Computed values

Crystal & Space group & Theory & Remark & Mixing enthalpy with respect to Fm$\bar{3}$m Sr$_2$CoVO$_6$ and Fm$\bar{3}$m Ba$_2$CoVO$_6$ [meV per atom] \\
\hline
cubic VCoSrBaO$_6$ & No. 216 & PET-OMat-S (machine-learned potential) & doubtful: the cell and its end members may not have kept one structure & 18.38 \\